DFT results

According to SG4, a (0 0 1)-oriented surface of Au₆Ag₅Ge [Immm] (film thickness 18.3 Å) has a work function of 4.50 eV. At the DFT-LDA level, a (1 0 1)-oriented surface of δ′-dititanium nitride [I4₁/amd] (film thickness 3.7 Å) shows a density of states within about 0.2 eV of the Fermi level of 1.383 states/eV per atom. At the DFT (r2SCAN) level, V12Ga2NiPd [Fm-3] shows an energy of formation of -0.20 eV/atom. At the hybrid DFT (HSE06) level, a (0 1 0)-oriented surface of Fe₂Co₂Al₇ [C2/m] (film thickness 7.4 Å) shows a net moment of 0.64 μB/atom. At the DFT (PBEsol) level, Fe₂Pd₈Sb [C2/m] shows a net moment of 0.70 μB/atom. At the hybrid DFT (HSE06) level, a neutral H interstitial defect in Cd₆SSe₅ [Cmmm] (24 atoms per supercell, pure elements as reference) (remark: doubtful: it includes the strain energy of another functional's geometry) shows a defect formation energy of 0.71 eV. At the SevenNet-l3i5 (machine-learned potential) level, Lu incorporated on the Sr sublattice (site 1 of 2) in Sr₆S₅Se [C2/m] (1/24 substitution) shows a substitution energy of 0.14 eV. According to r2SCAN+D3(BJ), Br incorporated on the Se sublattice (6-fold site) in Sb₁₀Se₃ [R3̄m] (1/12 substitution) has a density of states within about 0.4 eV of the Fermi level of 0.195 states/eV per atom. At the HSEsol level, a neutral Sr vacancy (next to 5 Pd and 3 Si) in Sr₃Pd₃Si [P1̄] (periodic cell with 28 atoms) shows a density of states within about 0.4 eV of the Fermi level of 0.369 states/eV per atom. At the r2SCAN+SOC level, a neutral Hf vacancy (site 3 of 3) in Hf₅ZrN₅ [C2/m] (periodic cell with 33 atoms) shows a density of states within about 0.4 eV of the Fermi level of 0.337 states/eV per atom. At the r2SCAN0 level, Cl substituting for F in RaMoF6 [R-3m] (1 in 18) (remark: doubtful: the cell isn't fully relaxed) shows a computed widest gap near the Fermi level of 3.310 eV, a computed gap between filled and empty levels of 3.310 eV, a net spin moment of the cell of 6 μB and a largest spin moment on one atom of 1.266 μB. According to r2SCAN+rVV10, a (1 0 0)-oriented surface of Mn₂AlSi [I4/mmm] (film thickness 3.7 Å) has a net moment of 1.76 μB/atom. At the SevenNet-l3i5 (machine-learned potential) level, Ba₆PN₂ [C2/m] (remark: without LO-TO splitting) shows a top optical phonon of 264 cm-1. According to DFT (r2SCAN), Ga incorporated on the Si sublattice in TbNi₂Si₂ [I4/mmm] (1/10 substitution) has a substitution energy of 0.72 eV. According to DFT-LDA, the (111) surface of ZrCd3 [Pm-3m] (7.5 Å film) (remark: doubtful: it includes the strain energy of another functional's geometry) has a surface energy of 1.38 J/m2. According to hybrid DFT (HSE06), Ba₆PtAu₂P [R3] has a density of states within about 0.4 eV of the Fermi level of 0.644 states/eV per atom. According to HISS, a freestanding sheet of PbCdSn₂S₄ [Pm] (1L) has a computed band gap of 0.98 eV. According to DFT (r2SCAN), the (110) surface of Sc3RuPt2 [P4/mmm] (7.0 Å film) has a density of states within about 0.2 eV of the Fermi level of 0.699 states/eV per atom. According to DFT (PBEsol), Ag incorporated on the Mg sublattice in MgSc₂Ni [P4/mmm] (1/8 substitution) has a substitution energy of -0.39 eV. According to hybrid DFT (HSE06), a (101̄0)-oriented surface of Ta₂RuN₃ [P6̄2m] (film thickness 17.7 Å) has a work function of 4.69 eV. According to vdW-DF2, the (010) surface of Mg2Si [Pnma] (10.4 Å film) has a density of states within about 0.2 eV of the Fermi level of 0.217 states/eV per atom. At the HISS level, a freestanding sheet of SnMoS₃Se [C2/m] (2 monolayers) shows a density of states within about 0.2 eV of the Fermi level of 0.212 states/eV per atom. According to hybrid DFT (HSE06), ordered MgGeP₀.₅Sb₁.₅ [C2] has a volume of 28.6 Å³/atom. According to SOGGA, B incorporated on the Si sublattice in Cu₂MnSiSe₄ [I4̄2m] (1/4 substitution) has a computed widest gap near the Fermi level of 0.220 eV and a computed gap between filled and empty levels of 0.000 eV. At the DFT (PBEsol) level, a (1 0 1)-oriented surface of Pt₄GaSn [P4/mmm] (film thickness 13.7 Å) (remark: doubtful) shows a density of states within about 0.2 eV of the Fermi level of 0.436 states/eV per atom. According to optPBE-vdW, Ca₃LaNi₈ [R3m] has a density of states within about 0.4 eV of the Fermi level of 0.765 states/eV per atom. According to HISS+SOC, ordered In₀.₅Ga₀.₅Se₀.₅Te₀.₅ [P6₃mc] has a computed smallest direct gap of 1.562 eV and a hole mass (harmonic mean over directions) of 0.270 m_e. According to r2SCAN+D3(BJ), N substituting for S (site 6 of 8) in TiSn3S8 [P3m1] (1 in 24) has a lattice constant a of 3.591 Å, a lattice constant c of 23.59 Å, a mean distance from the doped site to its 3 nearest neighbours of 2.183 Å and a change in volume per atom of -1.076 %. At the MS0 level, the (010) surface of MgZnSe2 [Pmc21] (21.3 Å film) shows an ionization energy of 6.02 eV. At the r2SCAN+D3(BJ) level, I incorporated on the Se sublattice (site 2 of 5) in ordered HfS₀.₆SeTe₀.₄ [P3m1] (1/15 substitution) shows a substitution energy of 0.68 eV. At the DFT (r2SCAN) level, a neutral Ti vacancy (site 1 of 3) in Ti₃SiO₈ [Pm] (24 atoms per supercell, pure elements as reference) (remark: doubtful: it includes the strain energy of another functional's geometry) shows a defect formation energy of 15.29 eV. At the DFT (r2SCAN) level, Pd incorporated on the Au sublattice in Au₂Cu₁₃ [P1̄] (1/4 substitution) shows a substitution energy of -0.32 eV.